r2SCAN predicts that Al on Ge's site next to interstitial H in alpha-quartz GeO2 (P3121) (charge 0) (remark: such values missed their lab check) has a defect-induced change in the 2p binding energy of one germanium atom 3.1 Å from the center of the defect (initial-state model, relative to the perfect crystal) of -0.37 eV, a defect-induced change in the 1s binding energy of one oxygen atom 3.2 Å from the center of the defect (initial-state model, relative to the perfect crystal) of -0.09 eV, a defect-induced change in the 1s binding energy of one oxygen atom 3.4 Å from the center of the defect (initial-state model, relative to the perfect crystal) of 0.11 eV, a defect-induced change in the 1s binding energy of one oxygen atom 3.5 Å from the center of the defect (initial-state model, relative to the perfect crystal) of 0.28 eV, a defect-induced change in the 2p binding energy of one germanium atom 3.9 Å from the center of the defect (initial-state model, relative to the perfect crystal) of -0.37 eV and a defect-induced change in the 2p binding energy of one germanium atom 4.0 Å from the center of the defect (initial-state model, relative to the perfect crystal) of 0.18 eV.
r2SCAN gives substitutional Pd (Pd(Ge)) in diamond-cubic germanium (No. 227) (at the measured lattice, charge 0) (remark: such values missed their lab check; the ground state's spin is unsure; one k-point can split like atoms by about 0.3 eV) an initial-state Ge 2p core-level shift (CLS, binding-energy scale) from the perfect lattice for one atom in the shell 2.4 Å from the defect center, ranked 3rd of the shell's 3 site classes by decreasing value of -0.71 eV, a germanium 2p initial-state chemical shift in binding energy, referenced to the perfect lattice, for the atom with the 2nd highest value among 3 distinct kinds lying 2.4 Å from the centre of the defect of -0.27 eV, a mean initial-state Ge 2p core-level shift (ΔBE) from the perfect lattice for 2 atoms in the shell 2.4 Å from the defect center, highest in value of the shell's 3 environments of 0.06 eV, a germanium 2p initial-state core-level shift (CLS) in binding energy with respect to the pristine crystal, for the one atom with the lower value among 2 inequivalent types 3.8 Å from the center of the defect of -0.13 eV, an initial-state Ge 2p core-level binding energy shift relative to the pristine crystal, averaged over 2 atoms at 3.8 Å from the defect center (higher value of 2 inequivalent site types at that distance) of 0.03 eV and a germanium 2p initial-state core-level shift (CLS) in binding energy with respect to the pristine crystal, for the one atom with the lower value among 2 inequivalent types 3.9 Å from the center of the defect of -0.14 eV.